Crystal & Case & Theory & Remark & E_ads for reactive adsorption from the gas phase (negative if exothermic) [eV] \\
\hline
AlMeCl2 adsorbed on bare Si(100), with buckled dimers (p(2×2)) & coverage 0.85 per nm², reacted: split into AlCl2 (on Si) and CH3 (on Si), 1 Al-C bond opened & rev-vdW-DF2//r2SCAN+rVV10 & the same calculation in r2SCAN+rVV10 missed its lab check; counts from the monomer, though the vapour can be largely dimers; other products may be lower & -2.36 \\
acetic acid adsorbed on hydroxylated wurtzite ZnO(0001), with 5.6 bridging OH per nm² & coverage 0.92 per nm², reacted: split into C2H3O2 (on Zn) and H (on O), 1 O-H bond opened & r2SCAN+rVV10 & not checked against measurements; the slab has an unscreened polarization field; other products may be lower & -2.17 \\
SiBr4 on an initially clean (100) surface of TiN & coverage 0.86 per nm², reacted: split into SiBr3 (on Ti) and Br (on Ti), 1 Br-Si bond opened & vdW-DF2 & the same calculation in r2SCAN+rVV10 missed its lab check; other products may be lower & -2.88 \\
clean monoclinic ZrO2(-111) substrate after F2 adsorption & coverage 0.75 per nm², reacted: split into 2 × F (on Zr), 1 F-F bond opened & r2SCAN+rVV10 in VASP & not checked against measurements & -4.48 \\